First-principles data

| compound | space group | functional | result |
|---|---|---|---|
| AgAl4Cu | R-3m | PBEsol | basal-plane resistivity scaling figure of merit (ρ0λ) 9.701 10⁻¹⁶ Ω m²; product of resistivity and electron mean free path along the c direction 10.76 10⁻¹⁶ Ω m²; Poisson's ratio (Hill) 0.302; longitudinal wave velocity of the polycrystalline aggregate 5.890 km/s; transverse elastic wave velocity in the polycrystal 3.134 km/s; θD from elastic constants 405.8 K |
| BaGa2GeIn | Imm2 | AM05 | calculated bandgap energy 0.0 eV |